Simulation summary

| crystal | symmetry | method | Drude plasma energy ħΩ_p [eV] | root mean square (RMS) electron velocity on the Fermi surface [×10⁵ m/s] | ρ_0λ product [×10⁻¹⁶ Ω m²] | minimum unscreened plasma frequency [eV] | largest intraband plasma frequency [eV] | resistivity–mean free path product along the best axis [×10⁻¹⁶ Ω m²] |
|---|---|---|---|---|---|---|---|---|
| MoFeGa | P-62m, #189 | r²SCAN | 1.92 | 2.06 | 29.5 | 1.84 | 2.06 | 24.3 |
| Ti₈MnAl₂ | Immm, #71 | r²SCAN | 1.85 | 1.82 | 29.7 | 0.96 | 2.27 | 19.8 |
| Mo3B | Cmcm | r²SCAN | 4.32 | 3.89 | 11.1 | 3.85 | 4.87 | 9.22 |
| Ti₄Fe₂In₅ | P2/m, #10 | r²SCAN | 2.42 | 2.82 | 25.6 | 1.36 | 3.53 | 12.7 |